First-principles data

Crystal  Case  Theory  Remark  Half the slab's total excess 2D stress along the 7.14 Å lattice vector (tensile positive) [N/m]  Excess stress per surface transverse to the 7.14 Å cell edge (positive values tensile) [N/m]  Absolute in-plane excess shear stress per surface parallel to the 7.14 Å cell edge [N/m]
a free-standing (111) film of 5 cation layers cut from polar orthorhombic (Pca21) Hf0.5Zr0.5O2  polar axis c, Hf and Zr in alternate planes, 1×2 cell, with 1 × (F⁻ added on the positive face and O replaced by F on the negative face) per 91 Å² cell  r²SCAN+rVV10  not checked against measurements; includes the effect of the field from its faces' net charge  3.55  3.07  0.14